First-principles data

DFT-LDA predicts that a 2D slab of InGaSTe (two monolayers stacked with a 180° twist, sulfur over hollow sites) (remark: doubtful) has an ionization energy of 5.0 eV. HSE gives a 2D slab of LuTlPI (remark: doubtful) an ionization energy of 6.1 eV. SCAN predicts that a 2D slab of ordered In$_{0.5}$Ga$_{0.5}$Te (two monolayers stacked with a 180° twist, tellurium over hollow sites) (remark: doubtful) has an ionization energy of 5.2 eV. HSE06@PBE predicts that a 2D slab of BiSbSTe$_2$ (remark: doubtful) has an ionization energy of 5.3 eV. HSE predicts that a 2D slab of Cr$_2$Se$_2$Te (remark: doubtful) has an ionization energy of 5.6 eV. r2SCAN+rVV10 gives a sheet of InGaSeTe (two layers, parallel, Se over a hollow) (remark: doubtful) an ionization energy of 5.0 eV. r2SCAN+D3(BJ) gives a sheet of SnO2 (two layers, parallel, O over O) an ionization energy of 8.7 eV. PBE+D3(BJ) predicts that a sheet of Cd2AsI (remark: doubtful) has an ionization energy of 4.2 eV. rSCAN predicts that a 2D slab of Bi$_2$Te$_2$Se (180°-twisted bilayer, Te-on-Te stacking) has an ionization energy of 5.4 eV. PBEsol+D3 predicts that a 2D slab of SbBiSeTe$_2$ (parallel bilayer, Te-on-Te stacking) (remark: doubtful) has an ionization energy of 4.9 eV. r2SCAN+rVV10 gives a 2D slab of Bi$_2$Te$_3$ (parallel bilayer, Te-on-Te stacking) an ionization energy of 5.5 eV. HSE gives a 2D slab of MoSSe (bilayer, parallel stacking, S above a hollow site) (remark: doubtful) an ionization energy of 4.8 eV.